First-principles data

compound; space group; case; theory; result; expt.
tetragonal Co1 Cu5; P4/mmm, No. 123; -; optB88-vdW; "density of states within about 0.2 eV of the Fermi energy 0.575 states/eV per atom; spin polarization around the Fermi energy -47.74 %; maximum atom-resolved spin moment 1.570 μ_B"; -
trigonal Al2 Co2 Si1; P-3m1, No. 164; -; DFT-LDA; density of states within about 0.2 eV of the Fermi energy 0.587 states/eV per atom; -
RhNi2Co3; P4/mmm; -; PBEsol+SOC; "density of states within about 0.2 eV of the Fermi energy 1.371 states/eV per atom; maximum atom-resolved spin moment 1.727 μ_B; maximum magnitude of the site-projected orbital moment 0.096 μ_B"; -
tetragonal C1 Si7; P-4m2, No. 115; at 5 GPa; DFT (PBEsol); density of states within about 0.2 eV of the Fermi energy 0.069 states/eV per atom; -
cubic Cu4 Mg1 Sc1; F-43m, No. 216; -; HSE06 hybrid DFT; "density of states within about 0.2 eV of the Fermi energy 0.421 states/eV per atom; Hill shear modulus 53.51 GPa; E_Hill 135.5 GPa; C11 154.0 GPa; C12 67.83 GPa; C44 61.86 GPa"; -
orthorhombic Cu1 La1 Ni1 Sc1; Amm2, No. 38; on the lattice of LaYNiCu; SCAN; density of states within about 0.2 eV of the Fermi energy 0.866 states/eV per atom; -
cubic Pb7 Si1; P-43m, No. 215; -; r2SCAN meta-GGA; density of states within about 0.2 eV of the Fermi energy 0.242 states/eV per atom; -
tetragonal Cu1 Nb2 Ru1; P4/mmm, No. 123; -; HISS; "density of states within about 0.2 eV of the Fermi energy 0.622 states/eV per atom; average electron speed at the Fermi level 5.725 10⁵ m/s; Hill shear modulus 59.52 GPa; E_Hill 163.9 GPa; C11 250.7 GPa; C12 195.7 GPa"; -
cubic Al2 Co1 Fe1; Fm-3m, No. 225; at 15 GPa; BEEF-vdW; "density of states within about 0.2 eV of the Fermi energy 0.817 states/eV per atom; average electron speed at the Fermi level 3.174 10⁵ m/s"; -
trigonal O1 Sn1 Ti1; P3m1, No. 156; -; DFT-LDA; "density of states within about 0.2 eV of the Fermi energy 0.484 states/eV per atom; average electron speed at the Fermi level 3.940 10⁵ m/s"; -
TiPtS2Se2; P-3m1; at 3 GPa; HSE06+D3(BJ); density of states within about 0.2 eV of the Fermi energy 0.111 states/eV per atom; -
ScZr2MgN; P4/mmm; +1.6% biaxial strain in the (001) plane; r2SCAN meta-GGA; "density of states within about 0.2 eV of the Fermi energy 0.465 states/eV per atom; strain energy 7.970 meV/atom; average of the two in-plane principal stresses (tension taken as positive) 4.162 GPa"; -
trigonal H2 Hg2 O3; P-3m1, No. 164; -; r2SCAN meta-GGA; density of states within about 0.2 eV of the Fermi energy 0.198 states/eV per atom; -
orthorhombic Ag1 Sr2 Zn1; Amm2, No. 38; -; DFT-LDA; "density of states within about 0.2 eV of the Fermi energy 0.651 states/eV per atom; average electron speed at the Fermi level 4.291 10⁵ m/s; polarization-averaged intraband plasma energy 3.978 eV; ρ × λ (directional average) 18.31 10⁻¹⁶ Ω m²"; -
ZrVW; P4/nmm; on the lattice of TiVW; BLYP; density of states within about 0.2 eV of the Fermi energy 1.125 states/eV per atom; -
tetragonal La2 Pt1; I4/mcm, No. 140; -; DFT (PBEsol); "density of states within about 0.2 eV of the Fermi energy 1.158 states/eV per atom; Hill shear modulus 13.94 GPa; E_Hill 38.72 GPa; C11 91.30 GPa; C12 64.64 GPa; C13 44.47 GPa"; -
Sn7C; P-43m; +4.5% shear strain between [001] and [110]; r2SCAN+rVV10; "density of states within about 0.2 eV of the Fermi energy 0.298 states/eV per atom; strain energy 4.747 meV/atom; shear stress τ 1.176 GPa"; -
cubic Au1 Cu4 Zr1; F-43m, No. 216; -0.8% biaxial strain in the (111) plane; r2SCAN meta-GGA; "density of states within about 0.2 eV of the Fermi energy 0.526 states/eV per atom; strain energy 1.708 meV/atom; average of the two in-plane principal stresses (tension taken as positive) -2.504 GPa"; -
rhombohedral Nb1 Zr6; R-3, No. 148; -; r2SCAN+SOC; density of states within about 0.2 eV of the Fermi energy 1.347 states/eV per atom; -
tetragonal Co2 Hf1 Si2; I4/mmm, No. 139; -1.5% biaxial strain in the (100) plane; DFT (PBEsol); "density of states within about 0.2 eV of the Fermi energy 0.521 states/eV per atom; polarization-averaged intraband plasma energy 4.513 eV; ρ × λ (directional average) 11.93 10⁻¹⁶ Ω m²; strain energy 6.965 meV/atom; average of the two in-plane principal stresses (tension taken as positive) -5.787 GPa"; -
cubic Ag1 Au1 In1; F-43m, No. 216; -; rSCAN; "density of states within about 0.2 eV of the Fermi energy 0.386 states/eV per atom; average electron speed at the Fermi level 11.37 10⁵ m/s"; -
monoclinic Al2 Ta1 Ti1; P2/m, No. 10; -; PBEsol+SOC; "density of states within about 0.2 eV of the Fermi energy 0.895 states/eV per atom; average electron speed at the Fermi level 2.683 10⁵ m/s"; -
hexagonal Au2 Mg1 Sc1; P63/mmc, No. 194; -; vdW-DF; density of states within about 0.2 eV of the Fermi energy 0.686 states/eV per atom; -
body-centered cubic Ta; -; +2.4% uniaxial strain along [111], other dimensions held; r2SCAN meta-GGA; "density of states within about 0.2 eV of the Fermi energy 1.328 states/eV per atom; average electron speed at the Fermi level 5.884 10⁵ m/s; polarization-averaged intraband plasma energy 8.583 eV; basal-plane Drude plasma energy ħω_p 8.589 eV; intraband plasma energy for polarisation parallel to the c axis 8.570 eV; ρ × λ (directional average) 4.456 10⁻¹⁶ Ω m²"; unstrained Ta (Im-3m): plasma energy = 6.2 eV